Simulation summary

Calculations on monoclinic Ni2Mg2Si3 in No. 12 (uniaxial strain ε = -1% along [100]) with r²SCAN yield a calculated band gap of 0.0 eV.

Calculations on Sn2HgZn2Te5 in R3m with r²SCAN yield a formation energy per atom of -0.2 eV per atom.